AlPSe3 (R3, rhombohedral), nanosheet, N = 2 layers / rVV10 (remark: doubtful: the gap is so narrow that the bands may be inverted) / hole mass (harmonic mean over directions) 0.376 m_e
Sr-Pd-Al compound SrPd2Al (R-3m, rhombohedral) / DFT (r2SCAN) / lattice constant a 4.359 Å / lattice constant c 16.13 Å / density 6.147 g/cm³ / mean distance to the nearest neighbour 2.732 Å / shortest distance between two atoms 2.571 Å